Simulation summary

Tb3Mg5Ni4H16 in R3
functional: r²SCAN
density: 4.90 g/cm³
energy above competing phases: 91 meV/atom
states at Fermi level: 0.24 per eV per atom

CaB2S4 in No. 148
functional: HSE
calculated band gap: 3.88 eV

WGaAl4 in P6322
functional: r²SCAN
volume: 15.1 Å³/atom

tantalum monohydride (TaH) in No. 66
functional: r²SCAN
phonon-limited resistivity at 300 K: 8.7 μΩ cm

Pd3Ga7 in No. 229
functional: PBEsol, at 300 K with vibrations
volume at 300 K with vibrations by PBEsol: 16.87 Å³ per atom

CaY2Se4 in No. 10
functional: r²SCAN
electronic permittivity by r2SCAN: 5.86

Na2Si2O5 in Cc, gap: G0W0
functional: G0W0@r2SCAN
calculated least direct gap by G0W0, before the exciton: 8.05 eV

Ba2La3P3H4 in No. 139
functional: r2SCAN with independent particles and G0W0's gap
electronic permittivity by independent particles: 10.13